Computed values

With r2SCAN, we obtain for Ho$_2$ScTaO$_7$ (Imma, No. 74) a volume of 12 Å³/atom.

Calculations on Pb2DyTaO6 (C2/c) with r2SCAN yield a volume of 14 Å³/atom.